diffusion of the pair of substitutional Mn and a vacancy on Al sites along the Σ3 (112)[1-10] symmetric tilt grain boundary in L12 Al3Sc
functional: DFT (PBEsol)
remark: not checked against measurements
E_seg relative to the same defect in bulk Al₃Sc (negative = bound): -0.53 eV